Crystal, Space group, Case, Theory, Remark, E_form [eV/atom]
Ir2AlGaO8, Imm2, -, r2SCAN, -, -1.6
Hf2ZrTiSe8, P2/m, "sheet, 1 layer", PET-OMat-S (machine-learned potential), doubtful: it includes the strain energy of another functional's geometry, -1.3
CaNi4Sn6, I-42m, -, LDA, doubtful: it includes the strain energy of another functional's geometry, -0.3
PtPdTe2Se2, P2_1/c, -, PET-MAD-S 1.6 (machine-learned potential), -, -0.2
SrPt2CuSi2, P-3m1, -, MACE-MPA-0 (machine-learned potential), -, -0.7
NbRuNiAl, F-43m, -, r2SCAN, -, -0.5
Zr2Ti4TaMoGe4, I4mm, -, HSE06, -, -0.6
LiNbSO, C2/m, -, PBEsol, -, -1.8
Cs2CdGeS4, I-4, -, PBEsol, -, -0.9
Sr2PdIn2, C2/m, -, r2SCAN, -, -0.6
MoPdRh7, Imm2, -, optB88-vdW, doubtful: it includes the strain energy of another functional's geometry, -0.1
HfTaNb2S8, C2/m, -, HSE06+D3(BJ), doubtful: it includes the strain energy of another functional's geometry, -1.4